Calculated properties

According to PBEsol, with the gap widened to HSE06's, monoclinic Cu2SiS3 (Cc) has an electronic part of the relative permittivity after widening the bandgap to that of HSE06 of 7.3 and a static dielectric constant ε0 with a scissor correction to the HSE06 gap of 9.1. At the PBEsol, with the gap widened to HSE06's level, zinc-blende AlAs (F-43m) shows an electronic part of the relative permittivity after widening the bandgap to that of HSE06 of 8.4 and a static dielectric constant ε0 with a scissor correction to the HSE06 gap of 10.4. At the PBEsol, with the gap widened to HSE06's level, B3 magnesium monosulfide shows an electronic part of the relative permittivity after widening the bandgap to that of HSE06 of 3.7 and a static dielectric constant ε0 with a scissor correction to the HSE06 gap of 6.3. At the PBEsol, with the gap widened to HSE06's level, Ag2BaO2 (I41/amd) shows an electronic part of the relative permittivity after widening the bandgap to that of HSE06 of 5.1 and a static dielectric constant ε0 with a scissor correction to the HSE06 gap of 19.3. According to PBEsol, with the gap widened to HSE06's, argutite (germanium(IV) oxide) has an electronic part of the relative permittivity after widening the bandgap to that of HSE06 of 3.9 and a static dielectric constant ε0 with a scissor correction to the HSE06 gap of 14.2. At the PBEsol, with the gap widened to HSE06's level, InGeSe3 (P-31m) shows an electronic part of the relative permittivity after widening the bandgap to that of HSE06 of 7.9 and a static dielectric constant ε0 with a scissor correction to the HSE06 gap of 13.9. At the PBEsol, with the gap widened to HSE06's level, AlZn2AgO4 (I-42m) shows an electronic part of the relative permittivity after widening the bandgap to that of HSE06 of 4.0 and a static dielectric constant ε0 with a scissor correction to the HSE06 gap of 9.4. At the PBEsol, with the gap widened to HSE06's level, Rb2BaBr4 (I-42d) shows an electronic part of the relative permittivity after widening the bandgap to that of HSE06 of 2.9 and a static dielectric constant ε0 with a scissor correction to the HSE06 gap of 8.5. According to PBEsol, with the gap widened to HSE06's, KZnP (P63/mmc) has an electronic part of the relative permittivity after widening the bandgap to that of HSE06 of 7.5 and a static dielectric constant ε0 with a scissor correction to the HSE06 gap of 11.7. According to PBEsol, with the gap widened to HSE06's, AgCdInS3 (Cm) has an electronic part of the relative permittivity after widening the bandgap to that of HSE06 of 6.4 and a static dielectric constant ε0 with a scissor correction to the HSE06 gap of 10.0. At the PBEsol, with the gap widened to HSE06's level, CaAs2O6 (P-31m) shows an electronic part of the relative permittivity after widening the bandgap to that of HSE06 of 3.2 and a static dielectric constant ε0 with a scissor correction to the HSE06 gap of 10.0. At the PBEsol, with the gap widened to HSE06's level, LiPN2 (I-42d) shows an electronic part of the relative permittivity after widening the bandgap to that of HSE06 of 3.8 and a static dielectric constant ε0 with a scissor correction to the HSE06 gap of 8.8. At the PBEsol, with the gap widened to HSE06's level, WAg2Se4 (I-42m) shows an electronic part of the relative permittivity after widening the bandgap to that of HSE06 of 7.3 and a static dielectric constant ε0 with a scissor correction to the HSE06 gap of 7.8. At the PBEsol, with the gap widened to HSE06's level, barium zinc oxide (P3121) shows an electronic part of the relative permittivity after widening the bandgap to that of HSE06 of 3.7 and a static dielectric constant ε0 with a scissor correction to the HSE06 gap of 15.6. At the PBEsol, with the gap widened to HSE06's level, ordered Cd0.5Zn0.5Te (I-42d) (carriers: electrons) shows an electronic part of the relative permittivity after widening the bandgap to that of HSE06 of 7.4 and a static dielectric constant ε0 with a scissor correction to the HSE06 gap of 10.3. At the PBEsol, with the gap widened to HSE06's level, MgTe (F-43m) shows an electronic part of the relative permittivity after widening the bandgap to that of HSE06 of 4.9 and a static dielectric constant ε0 with a scissor correction to the HSE06 gap of 7.4.